Calculated properties

TiNbInC (titanium niobium indium carbide) [No. 187], (11-20) slab, 4.7 Å thick by r2SCAN (remark: doubtful) => density of states within about 0.2 eV of the Fermi level 0.481 states/eV per atom